Calculated properties

Formula; Case; Theory; Remark; Result
a free-standing (100) film of 6 cation layers cut from polar orthorhombic (Pca21) HfO2; polar axis c, with 3 H2O taken up on each face per 25 Å² cell; LDA on r²SCAN+rVV10 geometries; the same calculation in r2SCAN+rVV10 missed its lab check; "specific surface energy (mean of both faces, relative to the crystal and free H2O at 0 K) -1.1 J m-2; ΔE_ads per H2O vs. the bare slab (exothermic if negative) -1.582 eV"
a free-standing (101) film of 8 cation layers cut from polar orthorhombic (Pca21) ZrO2; polar axis c, at -1.5% biaxial strain, with 1 × (OH⁻ added on the positive face and H⁺ added on the negative face) per 36 Å² cell; PBEsol on r²SCAN+rVV10 geometries; not checked against measurements; "specific surface energy (mean of both faces, relative to the equally strained crystal and free H2O at 0 K) 1.1 J m-2; energy relative to the bulk monoclinic (P21/c) phase without strain and free H2O at 0 K 370.8 meV per cation; excess energy of the equally strained parent bulk over the zero-strain bulk monoclinic polymorph (P21/c) 64.1 meV per cation"
free-standing Hf0.5Zr0.5O2 slab (parent phase: monoclinic P21/c, orientation: (011), cation layers: 8); hafnium planes alternating with zirconium planes, each surface having 1 oxygen atom(s) per 38 Å² cell replaced with 2 fluorine atoms apiece; r²SCAN on r²SCAN+rVV10 geometries; not checked against measurements; "specific surface energy (mean of both faces, relative to the crystal and free HF and H2O at 0 K) 0.2 J m-2; relative energy (references: monoclinic P21/c bulk, free HF and free H2O, 0 K) 70.9 meV per cation; reaction energy ΔEr of the pristine film with HF, releasing H2O, per O replaced by 2 F (negative if favourable) -3.342 eV; unsigned vacuum potential jump ΔV_vac between opposite faces 0.03 eV"